Calculated properties

- MgInB₂C₂ (No. 25): PET-OMat-S (machine-learned potential) (remark: without LO-TO splitting) highest Γ-point phonon frequency 1222 cm⁻¹
- La₂Sn (No. 194), on the lattice of La2Pb: PET-OMat-S (machine-learned potential) (remark: without LO-TO splitting) highest Γ-point phonon frequency 123 cm⁻¹